compound & symmetry & system & functional & remark & transition level above valence band (-1/-2) [eV] & transition level below conduction band (-1/-2) [eV] \\
\hline
alpha-quartz SiO2 & P3221 & Zr on Si's site next to a vacancy of Si, net spin 1 μB at charge -1 and 0 μB at charge -2 & DFT-r2SCAN & the same atoms are lower as another defect; it has rearranged away from the named sites; this method missed its lab check & 3.43 & 3.18 \\